Simulation summary

C20H8S2 (space group P21/c) by DFT (LDA) => mean electron effective mass 7.07 m_e
UAgSi (space group P63/mmc) by DFT-PBEsol (remark: without LO-TO splitting) => highest zone-center phonon frequency 260 cm-1
Au2InPd7Sn2 (space group Cm), at 5 GPa by DFT-PBEsol => volume 15.9 Å³/atom
AgKC2N2 (space group R-3m) by PET-MAD-S 1.6 (machine-learned potential) => lowest optical phonon at the zone centre (negative if imaginary) 47.20 cm⁻¹
LiYbTe2 (space group Imma) by TASK (remark: 4f levels left out) => calculated band gap 1.40 eV
monoclinic Cu2SiS3 (space group Cc) by DFT-HSE06 => mean electron effective mass 0.28 m_e
MnRhSr2N (space group P4/mmm) by DFT-HSE06 => density of states within about 0.2 eV of the Fermi level 0.327 states/eV per atom, spin polarisation near the Fermi level -12.89 %, largest spin moment on one atom 4.468 μB
C10H4Cl5NO2S (space group P-1), -3% axial strain in the [001] direction by rev-vdW-DF2 => mean electron effective mass 4.10 m_e
Al6Co5 (space group Immm), +1.6% axial strain in the [100] direction by r2SCAN+rVV10 => density of states within about 0.4 eV of the Fermi level 0.398 states/eV per atom
B20 RuGe (space group P213) by DFT-r2SCAN => volume 14.3 Å³/atom
Cu3AsS4 (space group Amm2) by DFT (LDA) (remark: doubtful: it includes the strain energy of another functional's geometry) => energy relative to the I-42m order 74.02 meV/atom
AlPbPt6 (space group P4/mmm) by DFT-r2SCAN => volume 16.0 Å³/atom
FeMn3Y2Si4 (space group P-4m2), strained +3% in shear between [001] and [110] by DFT-PBEsol => mean distance to the nearest neighbour 2.438 Å, shortest distance from Si to its first shell of neighbours 2.294 Å, longest distance from Si to its first shell of neighbours 2.472 Å
Al4Cu5 (space group I4/mmm) by MACE-MPA-0 (machine-learned potential) => volume 13.3 Å³/atom
PdHBr6 (space group C2/m) by HSE06+D3(BJ) => calculated band gap 0.00 eV
AlSnMg6 (space group P4/mmm), keeping the Mg6GaAl lattice by DFT-PBEsol => elastic constant C33 95.38 GPa, Poisson's ratio (Hill average) 0.295, longitudinal speed of sound in a polycrystal 5.564 km/s, transverse speed of sound in a polycrystal 2.999 km/s, elastic Debye temperature 365.1 K